First-principles data

Ag3Al (space group Pmmn)
functional: MACE-MPA-0 (machine-learned potential)
atomic volume: 17 A^3/atom